With r2SCAN with HSE06's shift, we obtain for amorphous 44.1BaO-42.9SiO2-13La2O3 (mol%) (remark: a learned potential made the glass) a computed Tauc gap of 5.67 eV and a refractive index at 633 nm of 1.775. With r2SCAN with HSE06's shift, we obtain for amorphous 82SiO2-18ZnO (mol%) (remark: a learned potential made the glass) a computed Tauc gap of 5.47 eV and a refractive index at 633 nm of 1.512. Calculations on amorphous B0.59Si0.41O1.438N0.178 with r2SCAN meta-GGA (remark: a learned potential made the glass) yield a static dielectric constant of 3.86. With r2SCAN meta-GGA, we obtain for amorphous Al0.5Si0.38La0.12O0.935N0.503 (remark: a learned potential made the glass) a computed gap with tail states of 3.33 eV.